Simulation summary

Task: estimate the r2SCAN meta-GGA result for AgKF₅ [P2₁, monoclinic].
Answer: net magnetization 0.0 μB/atom

Q: What does r2SCAN meta-GGA give for TlZnK₄P₃ [P-6, hexagonal]?
A: The net magnetization is 0.0 μB/atom.

Task: estimate the r2SCAN meta-GGA result for PdMnTe₂ [P-3m1, trigonal].
Answer: net magnetization 0.9 μB/atom

Task: estimate the r2SCAN meta-GGA result for beta-Ni₂As₂O₇ [C2/m, monoclinic].
Answer: net magnetization 0.0 μB/atom